Simulation summary

Formula & Space group & System & Functional & Remark & Result \\
\hline
lanthanum tin oxide (La$_2$SnO$_4$) & P2$_1$, No. 4 & - & r²SCAN+rVV10 & - & net magnetic moment 0.00 μB/atom \\
monazite-type CaSeO$_4$ & - & - & r²SCAN & - & shear modulus 33 GPa; Young's modulus 87 GPa \\
Ba$_3$Mn$_2$Sc$_2$Si$_2$O$_5$ & I4/mmm, No. 139 & - & r²SCAN & the magnetic order is undecided & largest atomic moment 3.37 μB; magnetisation 0.30 T; size of the spin polarisation at Fermi level 26 %; lead of parallel spins over the best other order 0.0 meV per magnetic atom \\
W2SiO6 & C2/m & - & r²SCAN & - & net magnetic moment 0.00 μB/atom \\
tantalum nickel arsenide (TaNiAs) & Pnma, No. 62 & (110) surface, non-spin-polarized & r²SCAN & - & work function 4.83 eV \\
PdGa2O5 & P2/m & - & r²SCAN & - & net magnetic moment 0.00 μB/atom \\
platinum gold chromium oxide (PtAu$_2$CrO$_6$) & Cmmm, No. 65 & - & r²SCAN+U & - & density 8.71 g/cm³; energy above competing phases 186 meV/atom; states at Fermi level 0.44 per eV per atom \\
platinum tin selenide (PtSnSe$_4$) & P2/m, No. 10 & non-spin-polarized & r²SCAN+rVV10 & - & formation energy -0.46 eV/atom \\
Sr5GeAs2 & Cmcm & - & r²SCAN & - & density 4.19 g/cm³; energy above competing phases 22 meV/atom; cohesive energy 3.39 eV/atom; states at Fermi level 0.02 per eV per atom \\
Mn$_3$SiSe$_5$ & P2$_1$/c, No. 14 & - & r²SCAN+rVV10 & - & volume 22.9 Å³/atom \\
BaCo$_2$AsP & I4mm, No. 107 & - & r²SCAN & the magnetic order is undecided & net magnetic moment 0.22 μB/atom \\
calcium iron copper arsenide (Ca$_3$Fe$_2$Cu$_2$As$_4$) & Pm, No. 6 & - & r²SCAN & - & volume 19.7 Å³/atom \\